When Th2Si3 (thorium silicide) (Imm2) is calculated with r²SCAN, the G-modulus is 46 GPa and the Young's modulus E is 119 GPa.